Compound & Space group & Case & Theory & Remark & Result \\
\hline
2H-aluminum nitride & - & Ge(Al)-Ca(Al) complex, in its lowest form at each charge & r²SCAN & not checked against measurements & charge-state +1 relaxation volume, Fermi level pinned to the valence band edge 12.7 Å3; V_rel (q = +1, EF = CBM) 19.4 Å3; strain derivative of the defect formation energy, dE_f/dε, for biaxial tension in the (001) plane, q = +1, EF at the VBM -178 meV/%; dE_f/dε for uniaxial stress ∥ [100] (ε > 0 in tension, q = +1, EF = E_VBM, min. over orientations) -73 meV/%; maximum strain derivative of the defect formation energy over orientations, uniaxial tension along [100], charge state +1, Fermi level at the VBM -56 meV/% \\
α-aluminum oxide & R-3c, no. 167 & F(O)-F(O) complex, charge -1, spin 1/2, about C1 symmetry, nucleus: Al with 1 F at 1.89 Å and 2 O at 1.89 to 1.93 Å, with the most spin & HSE & this charge is never the stable one & ²⁷Al quadrupolar coupling constant 13.6 MHz; asymmetry of the EFG tensor 0.25; ∫(ρ↑ − ρ↓) dV over the atom's Voronoi cell 0.239 electrons; s-projected spin magnetization within the atom's PAW sphere 0.002 electrons; site-projected net spin of p character (PAW sphere) 0.082 electrons; Nd↑ − Nd↓ in the atom's PAW sphere 0.025 electrons \\
cubic diamond (carbon) & - & H(i)-Be(C) complex, charge 0, Cs symmetry, local vibrational mode: the highest of 3, an asymmetric C-H-Be stretch & r²SCAN & may depend on the cell's size and k-points & harmonic vibrational frequency 2918 1/cm; harmonic vibrational frequency of the deuterated defect (H → D) 2135 1/cm; harmonic vibrational frequency with carbon-13 substituted for carbon-12 at a neighbouring site 1.10 Å from the defect's hydrogen atom 2913 1/cm \\
4 Fe atoms clustered on an α-cristobalite SiO2(101) surface having 4.9 single surface hydroxyls (one OH per Si) per nm² & - & lowest form found, unreacted with the surface & r²SCAN+rVV10 & this method missed its lab check; may include a change of the surface itself; rests on an intact structure that is metastable against reacting with the surface & average adatom–adatom binding energy per atom of the cluster, isolated-adatom reference (positive = attractive) 1.39 eV; single-atom removal energy, referenced to an isolated adatom on the surface 2.33 eV; per-atom energy with the bulk metal as zero 2.68 eV; binding energy per atom relative to free atoms (positive = bound) 2.20 eV; dissociation energy into adsorbed 2-atom and 2-atom clusters 3.08 eV \\